DFT results

We ran HSE06 on an O atom (bonded to 2 Si at 1.60 to 1.69 Å with an angle of 140°; 3.3 Å from the defect's centre; 0.7 Å into the amorphous SiO2 from the Si/SiO2 interface at the channel's upper face) at a Si dangling bond (backed by three Si, a centre of the Pb family) (charge -1; 0.4 Å into the Si from the Si/SiO2 interface at the channel's upper face) in a stack of Si(110)/SiO₂/HfO₂ stack (remark: one small model of the interface) and found that its ground-state intrinsic atomic orbital charge q_IAO of O is -0.90 e.

We ran r²SCAN on interstitial iron in wurtzite GaN and found that its QTAIM charge of the Fe atom with the defect in the +3 charge state is 1.30 e, its QTAIM charge of the Fe atom with the defect in the +2 charge state is 0.99 e, its QTAIM charge of the Fe atom with the defect in the +1 charge state is 0.68 e and its QTAIM charge of the Fe atom with the defect in the 0 charge state is 0.29 e.